DFT results

OH on β-Si3N4(0001) terminated by 6.0 Si-H plus 6.0 NH per nm², molecularly adsorbed at 0.67 per nm² / HSE06-D3//r2SCAN+rVV10 (remark: not checked against measurements; at best metastable, as a reacted form is lower in r2SCAN+rVV10; a bond of the surface opens) / binding energy to the surface (negative if bound) -1.17 eV
AlN in the sodium chloride structure with Zn occupying 4.17% of the cation positions and O occupying 4.17% of the anion positions, zero external stress, random alloy modelled by one Al46Zn2N46O2 SQS / GGA-PBEsol (remark: the same calculation in r2SCAN+rVV10 missed its lab check) / total energy relative to the wurtzite structure 228.6 meV per formula unit
purple gold (Fm-3m), Ge dopant on an Au site (GeAu), chemical potentials bounded by the elemental phases or spontaneous vacancy formation, competing compounds not considered / RPBE on r2SCAN geometries (remark: not checked against measurements) / solution energy of Ge under Au-rich conditions, relative to bulk Ge 1.53 eV / solution energy of Ge under Al-rich conditions, relative to bulk Ge 0.28 eV
dissociation of adsorbed Ir(cod)(Cp) into adsorbed Ir(cyclo[CCHCHCHCH])(cod) and adsorbed H on Ir(211), cod: 1,5-cyclooctadiene / r2SCAN+rVV10//rev-vdW-DF2 (remark: the same calculation in rev-vdW-DF2 missed its lab check; an adsorbate's ring lies on the surface, and has nearly left its metal; the barrier may be far too high, as the path may not begin at the reactant's lowest pose; DFT didn't follow the whole path) / forward activation barrier from the adsorbed reactant 1.17 eV